PET-OMat-S+D3(BJ) (machine-learned potential) gives an ultrathin sheet of indium gallium aluminum telluride (InGa2Al3Te6) (remark: doubtful: the cell and its end members may not have kept one structure) a mixing energy relative to isostructural GaAlTe2 and InAlTe2 sheets of -0.680 meV/atom.